First-principles data

We ran r2SCAN meta-GGA on Sc on amorphous Al2O3 (remark: a learned potential made the glass) and found that its vacuum work function of the separated metal slab is 3.19 eV and its unrelaxed W_ad is 4.40 J/m2.